First-principles data

We ran r²SCAN-D4//ωB97X-D3(BJ) on the gas-phase dissociative electron attachment e⁻ + Y(EtCp)2 → Y(EtCp)⁻ + EtCp (remark: not checked against measurements) and found that its 0 K thermochemical limit for the reaction is 3.46 eV. When a Ga atom (bonded to 5 O; 3.82 Å from the defect) at interstitial H (charge +1; as a hydroxyl; nearest metals Zn at 2.3 Å, In at 2.7 Å, In at 2.7 Å, In at 2.8 Å and Zn at 3.0 Å) in amorphous InGaZnO4 (cooled at 3 K/ps) is calculated with HSE06 on r²SCAN geometries (remark: such values missed their lab check; a learned potential made the glass), the ⁷¹Ga QCC (C_Q) is -16.2 MHz. We ran RPBE + a Boltzmann size-effect model on Rh2As (rhodium arsenide) [Fm-3m] (orientation-averaged, single crystal, diffuse surface scattering (p = 0)) (remark: not checked against measurements; its bulk resistivity comes from a calculation that missed its lab check) and found that its 295 K resistivity of a square nanowire, 5 nm × 5 nm cross-section is 25.2 uOhm cm, its 295 K resistivity of a square nanowire, 10 nm × 10 nm cross-section is 15.1 uOhm cm, its 295 K resistivity of a square nanowire, 20 nm × 20 nm cross-section is 9.98 uOhm cm and its 295 K resistivity of a square nanowire, 50 nm × 50 nm cross-section is 6.87 uOhm cm. When the reaction N-H* + MoCl5 → N-MoCl4* + HCl on amorphous Si3N4 with F and NH surface densities of 4.3 and 4.3 nm⁻², respectively (1.16 nm² supercell) is calculated with rev-vdW-DF2//r²SCAN+rVV10 (remark: not checked against measurements; its edge-sharing tetrahedra may be unusually reactive; one patch of a glass that a learned potential made; the slab has a lower form), the energy of the adsorbed products relative to the separated reactants is -0.74 eV, the ΔEr for non-interacting reactants going to non-interacting products is -0.35 eV and the ΔE_des (gaseous product) is 0.39 eV. When Ti(NEtMe)4 adsorbed on bare C54-TiSi2(001) (coverage 0.64 per nm², intact) is calculated with rev-vdW-DF2 (remark: partly dissociated, with a bond stretched by over 18%; the thin slab distorts; the surface is metastable, as it has a lower form; at best metastable, as a reacted form is lower in r2SCAN+rVV10; a bond of the surface opens), the d_min(N_ads-Ti_surf) is 2.09 Å. We ran r²SCAN+rVV10//rev-vdW-DF2 on CH3CH(CH3)CH3 adsorbed on Ru(10-11) (remark: the same calculation in rev-vdW-DF2 missed its lab check) and found that its adsorbate binding energy (negative = attractive) is -0.71 eV and its E_f (vs. CH4(g), H2(g)) is 1.44 eV. When Ga-site K (K_Ga) in zincblende GaAs [F-43m] (q = -2, K relaxed off-site, no electron–phonon scattering, defect density 1e20 cm⁻³) is calculated with r²SCAN + T-matrix and Boltzmann transport (remark: this method missed its lab check on dopants that give free carriers; the defect's scattering is probably a little low; rough, as an atom is too loosely held to be harmonic), the lattice thermal conductivity reduction at 300 K is 64 % and the increase in inverse thermal conductivity at 300 K is 41 m K/kW. We ran LDA on Sc-doped wurtzite GaN with Sc on 16.7% of cation sites ((0001) layer under equibiaxial strain of +3%, one Ga40Sc8N48 special quasi-random cell, domain-wall-free polarity inversion through the h-BN-like layered structure) (remark: not checked against measurements) and found that its polarization reversal barrier is 290.2 meV per formula unit and its energy of the switched state relative to the initial state, with the dopant sites unchanged is 0.0 meV per formula unit. We ran harmonic transition-state theory on r²SCAN+rVV10//rev-vdW-DF2 on CH3CH(CH3)NCCH3(ads) → CH3CH(CH3)NCCH2(ads) + H(ads) on NiAl(110) with mixed Al/Ni termination (remark: the same calculation in rev-vdW-DF2 missed its lab check on barriers) and found that its log10(kf/s⁻¹) at 200 °C is 2.3, its log10(kf/s⁻¹) at 300 °C is 3.9, its log10(kf/s⁻¹) at 400 °C is 5.1 and its log10 of the reverse rate coefficient in s⁻¹ per surface site at 300 °C, for unit coverages of the reacting species is 5.3. When formation of the OCH2CF3⁻ fragment ion from gas-phase ZrCl3(OCH2CF3)⁻ by neutral loss of ZrCl3 is calculated with ωB97M-V//ωB97X-D3(BJ) (remark: not checked against measurements), the dissociation energy D_0 is 3.87 eV. When the gas-phase dissociative electron attachment e⁻ + OEt → HCHO + CH3⁻ (parent molecule: ethoxyl radical) is calculated with r²SCAN-D4//ωB97X-D3(BJ) (remark: not checked against measurements; a structure keeps a stray imaginary mode), the 0 K thermochemical limit for the reaction is 0.75 eV. We ran DD-PBE0 on HSE06 geometries on a substitutional Ag dopant neighboring H in an interstitial position (Ag_Si–H_i) in diamond cubic Si [Fd-3m] (charge +1, spin 1/2, about C1 symmetry, nucleus: Si with 4 Si at 2.35 to 2.36 Å, 3.75 Å from the atom with the most spin) and found that its ∫(ρ↑ − ρ↓) dV over the atom's Voronoi cell is 0.035 electrons. When the conversion of H2O* and O* into 2 OH* on TiN(100) terminated by both nitrogen and titanium is calculated with optB88-vdW//rev-vdW-DF2 (remark: the same calculation in rev-vdW-DF2 missed its lab check; a lower minimum lies just before the saddle; the top lies below the separated reactants or products), the activation barrier with respect to the separately adsorbed reactants is -0.58 eV. We ran r²SCAN+rVV10 on a t-Hf0.5Zr0.5O2 (101) slab in vacuum (P42/nmc, 5 cation layers) (1 H2O adsorbed on each side of the slab per 45 Å² cell, Hf and Zr on alternating planes, indexed to a 3.6 × 3.6 × 5.2 Å bulk cell) (remark: not checked against measurements; sensitive to the arrangement of H) and found that its d_1,2 (cation layers numbered from the higher-E_vac surface) is 2.927 Å, its d_2,3 (cation layers numbered from the higher-E_vac surface) is 2.947 Å, its d_3,4 (cation layers numbered from the higher-E_vac surface) is 2.944 Å and its d_4,5 (cation layers numbered from the higher-E_vac surface) is 2.933 Å. We ran HSE06 on Sb on Si's site in alpha-quartz SiO2 [P3221] (in its lowest form at each charge) (remark: not checked against measurements) and found that its lowest diagonal component of the elastic dipole tensor in its principal axes, for charge state -1 and a Fermi level at the valence band edge (positive if it swells the crystal) is 0.0 eV, its elastic dipole P_mid (intermediate eigenvalue, positive for outward expansion of the crystal), charge -1, EF = VBM is 0.0 eV and its largest principal value of the elastic dipole tensor in charge state -1 with the Fermi level at the VBM (positive for lattice expansion) is 18.2 eV. We ran r2SCAN on wurtzite AlN co-doped with Zn (25% of cation sites) and Hf (25% of cation sites) (zero stress, one Al24Zn12Hf12N48 special quasirandom structure (SQS), single-domain) (remark: the same calculation in r2SCAN+rVV10 missed its lab check) and found that its d33 is 24.6 pm/V, its d31 is -8.6 pm/V, its d15 is -3.0 pm/V and its thin-film piezoelectric coefficient d33,f along c, substrate-clamped is 13.98 pm/V.